PW6B95-D3(BJ)//ωB97X-D3(BJ) predicts that the pre-reaction complex of the gas-phase ligand exchange MoH2Cl2 + AlH3 → MoH3Cl + AlH2Cl (triplet) (remark: not checked against measurements) has an enthalpy at 298 K relative to the separated reactants of -140.4 kJ/mol. DFT-r2SCAN predicts that a Ga atom (bonded to 5 O; to 6 O without the defect; 1.90 Å from the defect) at an O vacancy (charge 0; the missing O was bonded to 2 In and 1 Ga; nearest metals In at 1.7 Å, Ga at 1.9 Å, In at 2.4 Å, In at 3.4 Å and In at 3.4 Å) in amorphous oxide of In and Ga in the atomic ratio 2:1 (remark: such values missed their lab check; a learned potential made the glass; it may ionize in a larger cell) has a quadrupole coupling C_Q of ⁷¹Ga of -8.2 MHz and a field-gradient asymmetry η of 0.79.